First-principles data

Crystal  Case  Method  Remark  Shortest adsorbate–surface Si–Mo distance [Å]  Shortest adsorbate–surface N–Mo distance [Å]  Shortest adsorbate–surface H–Mo distance [Å]  Largest change in Si–H bond distance upon adsorption [Å]  Largest change in Si–N bond distance upon adsorption [Å]  Largest change in C–N bond distance upon adsorption [Å]
SiH2(NHtBu)2 adsorbed on bare Mo(110)  molecularly adsorbed at 0.65 per nm²  r2SCAN+rVV10  at best metastable, as a reacted form is lower in r2SCAN+rVV10  2.49  2.51  1.83  0.200  0.086  0.034